Computed values

Crystal, Space group, Theory, Electric field gradient (EFG) Vzz at palladium nuclei [×10²¹ V/m²], EFG asymmetry (Pd), Modulus of the palladium nuclear quadrupole coupling e²Qq/h [MHz], Highest NQR transition frequency for Pd [MHz], Electric field gradient (EFG) Vzz at gallium nuclei [×10²¹ V/m²], EFG asymmetry (Ga)
Au2PdGa, P4/mmm, r2SCAN, -6.19, 0.00, 98.7, 29.6, 1.42, 0.00